Computed values

Crystal	Symmetry	Functional	ρ [g/cm³]	⟨d_NN⟩ [Å]	Lattice constant a [Å]	Unit-cell edge length b [Å]	Lattice parameter c [Å]	Lattice parameter β (conventional cell) [deg]
NiSe₄W	P2/c	r2SCAN	8.036	2.422	5.432	6.978	6.091	91.53